Simulation summary

amorphous Al2O3 with 7.2 F atoms/nm², N atom (bonded to 2 C and Si, and to Al of the surface) of intact adsorbed SiH(NMe2)3, adsorbate coverage of 0.90 per nm²
functional: HSE06 ΔSCF on r2SCAN+rVV10 geometries
remark: not checked against measurements; one small patch, and a learned potential made the glass; the surface is metastable, as it has a lower form
ΔBE(N 1s) vs. N bonded to 2 C and Si in SiH(NMe2)3(g): 2.31 eV

gaseous MoHF3, name: trifluorohydridomolybdenum
functional: binary-encounter-Bethe (BEB) theory on Hartree-Fock orbitals with an ωB97M-V threshold
remark: not checked against measurements; Hartree-Fock's electronic state may differ from DFT's
Maxwell-averaged electron ionisation rate coefficient ⟨σv⟩ at T_e = 2 eV: 8.2e-17 m³/s
Maxwell-averaged electron ionisation rate coefficient ⟨σv⟩ at T_e = 3 eV: 7.2e-16 m³/s
Maxwell-averaged electron ionisation rate coefficient ⟨σv⟩ at T_e = 5 eV: 5.5e-15 m³/s
Maxwell-averaged electron ionisation rate coefficient ⟨σv⟩ at T_e = 10 eV: 3.5e-14 m³/s